First-principles data

3C-SiC (F-43m), Ta on C's site, charge +3, Ta relaxed off the site, like an interstitial beside a vacancy by PBEsol (partly with r²SCAN force constants) + T-matrix (remark: not checked against measurements; the defect's scattering is probably a little low; a charged defect's resonance can depend on the cell's size) -> lowest resonance frequency of phonon scattering from scattering phase shifts, sharp and broad resonances alike 3.3 THz
Ir(111) slab with a p(2×2) array of O adatoms in threefold fcc positions (¼ monolayer), F atom (bonded to C; one of 6 alike) of intact adsorbed hexafluoroacetylacetone (enol), adsorbed at an areal density of 0.98/nm² by r²SCAN ΔSCF on r²SCAN+rVV10 geometries (remark: not checked against measurements; a bond of the surface opens) -> core-level F 1s binding-energy shift (relative to F bonded to C in gaseous Hhfac, a mean over 6 such atoms, after adding the adsorbate-free surface's work function) -1.95 eV, initial-state part of the F 1s shift (relative to F bonded to C in gaseous Hhfac, a mean over 6 such atoms, after adding the adsorbate-free surface's work function) 0.19 eV, final-state (screening) part of the F 1s shift (relative to F bonded to C in gaseous Hhfac, a mean over 6 such atoms, after adding the adsorbate-free surface's work function) -2.14 eV
gaseous NbOF3, name: trifluorooxoniobium by binary-encounter-Bethe (BEB) theory on G0W0 levels//ωB97X-D3(BJ) (remark: not checked against measurements) -> maximum total electron ionization cross section σ$_{max}$ 8.77 Å², incident electron energy at maximum ionization cross section 110 eV
cubic SZn, point defect Co$_{\mathrm{Zn}}$ by DD-RSH-CAM -> nearest-neighbor Co-S distance (charge state 0) 2.35 Å, magnitude of the Co displacement from its lattice site for defect charge 0 0.02 Å
Ga$_2$O$_3$ with an amorphous structure, O atom (neighbours Ga at 1.86 Å (which has 4 O), Ga at 1.87 Å (4 O), Ga at 1.92 Å (4 O); 2.36 Å from the defect) at an O vacancy (charge 0; the missing O was bonded to 3 Ga; nearest metals Ga at 1.6 Å, Ga at 1.8 Å, Ga at 2.1 Å, Ga at 3.1 Å and Ga at 3.3 Å), 1 eV broadening, energies calibrated against the measured ZnO peak by r²SCAN with a full core hole (remark: such values missed their lab check; a learned potential made the glass) -> O K-edge onset energy (σ = 0.25 Mb) 532.28 eV, O K-edge XAS intensity-weighted average energy (IWAE, 528–548 eV) 538.96 eV, 1st peak energy in O K-XANES (of 4 peaks) 533.3 eV, O K-edge absorption peak energy (2nd of 4 peaks) 537.1 eV, energy position of peak 3 of 4 in the O K-edge absorption spectrum 539.9 eV, energy of the 4th of 4 peaks in the oxygen K-edge X-ray absorption spectrum 542.8 eV
reaction Al(C2H5)(dmap)* → Al(dmap)* + C2H5* on Al/Cu-terminated η2-CuAl(001) (axes b < c < a), dmap: 1-dimethylamino-2-propoxide by rev-vdW-DF2 (remark: this method puts whole depositions too far uphill) -> reaction energy with each species adsorbed separately -0.16 eV
a single Ta adatom on monolayer h-BN under 1.5% of biaxial tension by transition-state theory on r²SCAN+rVV10 (remark: this method missed its lab check on barriers; the search for paths was incomplete; a saddle lies slightly off the traced path; the program warned about an electronic state; assumes that the spin changes freely along the path; functionals disagree on its spin) -> surface-diffusion hop rate per path, lowest-barrier direction, 25 °C 4e+08 s⁻¹, surface-diffusion hop rate per path, lowest-barrier direction, 100 °C 1.6e+09 s⁻¹, surface-diffusion hop rate per path, lowest-barrier direction, 250 °C 8.2e+09 s⁻¹, surface-diffusion hop rate per path, lowest-barrier direction, 400 °C 2e+10 s⁻¹
gas-phase ligand exchange between TiHBr$_3$ and AlH$_3$ to form TiH$_2$Br$_2$ and AlH$_2$Br by collision-limit rate theory on ωB97M-V//ωB97X-D3(BJ) (remark: not checked against measurements; no saddle was found, and the real rate may be far lower; the pair may be trapped as a complex) -> log10 of the upper-bound bimolecular rate constant in cm³/(molecule·s) at 100 °C (high-pressure limit) -12.1, log10 of the upper-bound bimolecular rate constant in cm³/(molecule·s) at 200 °C (high-pressure limit) -11.2, log10 of the upper-bound bimolecular rate constant in cm³/(molecule·s) at 300 °C (high-pressure limit) -10.6, log10 of the upper-bound bimolecular rate constant in cm³/(molecule·s) at 400 °C (high-pressure limit) -10.1
gaseous CoCp(CO)(SMe2), name: carbonyl(cyclopentadienyl)(dimethyl sulfide)cobalt by G0W0@ωB97X-D3(BJ)//ωB97X-D3(BJ) (remark: not checked against measurements; a ground state's spin is unsure) -> binding energy of occupied level 7, counted from the highest, with levels of like energy grouped 10.0 eV, binding energy of occupied level 8, counted from the highest, with levels of like energy grouped 12.0 eV, binding energy of occupied level 9, counted from the highest, with levels of like energy grouped 12.9 eV, binding energy of occupied level 10, counted from the highest, with levels of like energy grouped 13.2 eV, binding energy of occupied level 11, counted from the highest, with levels of like energy grouped 13.4 eV, binding energy of occupied level 12, counted from the highest, with levels of like energy grouped 13.7 eV
first reaction intermediate for OH⁻(aq) cleaving the Si-Si bond of Si(SiH$_3$)$_2$(OH)-SiH$_3$ (a silicon cluster model), 6 further explicit waters, etchant at 1 mol/L, associative path; at this point: adduct by ωB97M-V/SMD//B3LYP-D4 -> WBI of the Si–Si bond to the leaving group 0.92, IAO charge on the central Si atom 0.77 e, IAO atomic charge on the departing Si atom 0.29 e
amorphous Si$_3$N$_4$ with 4.3 NH$_2$/nm² and 4.3 NH/nm², band of the C-H stretch of CH3 bonded to N (the 3rd highest in wavenumber of 3 such; one mode per cell) at the reacting site after the step N-H* + Hf(NMe2)4 → N-Hf(NMe2)3* + HNMe2, cell covering 1.2 square nanometres by r²SCAN+rVV10 (remark: one small patch, and a learned potential made the glass; the product may have lower forms) -> mean internuclear distance r of the bonds taking part in the stretch 1.102 Å, longitudinal interatomic force constant (Cartesian IFC) of the bond 27.5 eV/Å²
the reaction CH3CH(CH2)NCHCNC(CH3)CH3* → CH3CH(CH)NCHCNC(CH3)CH3* + H* on Co/Si-terminated CoSi2(110) by r²SCAN+rVV10//rev-vdW-DF2 (remark: the same calculation in rev-vdW-DF2 missed its lab check) -> activation energy from the adsorbed reactant 0.49 eV
non-crystalline In-Ga oxide of metal composition In:Ga = 2:1, O atom (bonded to 2 In and 1 Ga; 2.60 Å from the defect) at an O vacancy holding one H (charge -1; as H on metal; the missing O was bonded to 2 In and 2 Ga; nearest metals In at 1.9 Å, Ga at 1.9 Å, Ga at 2.1 Å, In at 2.6 Å and Ga at 3.5 Å) by LAK on r²SCAN geometries (remark: such values missed their lab check; a learned potential made the glass; metals trap two of the electrons, and in HSE06 such forms are almost never as stable as charge +1) -> electric quadrupole coupling constant C_Q of the O-17 nucleus 4.60 MHz
monoclinic O$_2$Zr, N$_{\mathrm{O}}$-Y$_{\mathrm{Zr}}$ pair, lowest-energy configuration for each charge state by DD-r²SCAN (remark: the supercell may bias an open shell's anisotropy; not checked against measurements) -> dΔE_f/dε for (001) in-plane biaxial strain (positive in tension), q = +3, ε$_F$ = 0 at the VBM -51 meV/%, rate of change of formation energy with axial tensile strain, stress applied along [100] only, charge +3, electron chemical potential at the valence band maximum -38 meV/%
rhombohedral BaTiO3 (R3m), Er on Ti's site by DD-RSH-CAM -> nearest-neighbor Er-O distance (charge state +1) 2.15 Å, magnitude of the Er displacement from its lattice site for defect charge +1 0.21 Å, nearest-neighbor Er-O distance (charge state -1) 2.18 Å, magnitude of the Er displacement from its lattice site for defect charge -1 0.13 Å
amorphous In-Ga oxide (In:Ga = 1:2), O atom (bonded to 3 In and 1 Ga at 2.07 to 2.25 Å), defect-free, quenched sample 3 by HSE06 on r²SCAN geometries (remark: such values missed their lab check; a learned potential made the glass) -> electric quadrupole coupling constant C_Q of the O-17 nucleus 2.22 MHz
gas-phase reaction Rh(Me-amd)(C2H4)2 + H2 → RhH(C2H4)2 + HMe-amd, Me-amd: N,N'-dimethylacetamidinato by transition-state theory on CCSD(T)//PBE0-D3(BJ) (remark: not checked against measurements; the saddle lies below the separated products; oxidative addition wasn't searched) -> log10 of the pseudo-first-order rate constant in s⁻¹ at 100 Pa of co-reactant and 400 °C -2.6
defect complex V_O + 2 F near the heterointerface of an amorphous La$_2$O$_3$ film on amorphous SiO$_2$, d$_{int}$ = 0.5 Å (in a-La$_2$O$_3$, from interface #1) by DFT-r2SCAN (remark: one site in one model; a metastable level in HSE06; the same calculation in HSE06 missed its lab check) -> (-1/-2) charge transition level above the VBM of amorphous La$_2$O$_3$ 1.85 eV
Al–Cl bond cleavage in adsorbed AlCpCl2 to AlCpCl* + Cl* on RuAl(110) with mixed Al/Ru termination by RPBE//rev-vdW-DF2 (remark: the top lies below the separated reactants or products) -> saddle-point energy with respect to the gaseous reactant -1.29 eV
amorphous indium gallium zinc oxide with an atomic ratio of In:Ga:Zn = 3:1:1, H atom (neighbours In at 1.72 Å (which has 4 O), In at 2.18 Å (4 O); nearest O at 2.11 and 2.61 Å) at an O vacancy with one H 2.4 Å away (charge 0; as H on metal; the missing O was bonded to 3 In and 1 Ga; the metals nearest to the vacant site are Ga at 1.6 Å, In at 2.3 Å, In at 2.5 Å, In at 3.6 Å and Ga at 3.8 Å) by LAK on r²SCAN geometries (remark: a learned potential made the glass; it may ionize in a larger cell; this form is never the stable one in HSE06) -> N$_s$↑ − N$_s$↓ in the atom's PAW sphere 0.022 electrons
gaseous AsCl2(NiPr2), name: dichloro(diisopropylamino)arsine by binary-encounter-Bethe (BEB) theory on Hartree-Fock orbitals with an ωB97M-V threshold (remark: not checked against measurements) -> total ionization cross section at an incident electron energy of 10 eV 0.231 Å², total ionization cross section at an incident electron energy of 12 eV 0.780 Å², total ionization cross section at an incident electron energy of 15 eV 2.99 Å², total ionization cross section at an incident electron energy of 20 eV 8.98 Å², total ionization cross section at an incident electron energy of 30 eV 17.8 Å², total ionization cross section at an incident electron energy of 50 eV 25.3 Å²
P at the Σ7 (321)[-111] symmetric tilt grain boundary in fcc Cu, substituting for Cu, 1.05 solute atoms per nm² by LAK + Landauer transport (remark: the same calculation in r2SCAN missed its lab check on pure metals' clean boundaries; may not be converged) -> solute contribution to the specific grain boundary resistance 0.086 fΩ m², RA 0.248 fΩ m², ⟨R⟩, average electron reflection probability 22.0 %, Landauer conductance per unit area 0.8899 ×10¹⁵ S/m²
C (Fd$\bar{3}$m), S$_{\mathrm{C}}$-S$_{\mathrm{C}}$ pair, charge state -1, total spin 1/2, point group approx. Cs by PBEsol on HSE06 geometries -> net unpaired spin on all carbon atoms combined 0.73 electrons, net unpaired spin on all sulfur atoms combined 0.27 electrons
an O vacancy near the interface of amorphous HfO2 on amorphous SiO2 (model 2), 1.2 Å into the amorphous SiO2 from interface 1, total charge 0, reaction: Si-Si + HF → Si-F + H-Si by DFT-HSE06 (remark: one path at one site in one model; an end point may not be fully relaxed; may include a change elsewhere in the stack; the reactants have a lower arrangement; the products have a lower arrangement; not checked against measurements) -> reaction energy -0.27 eV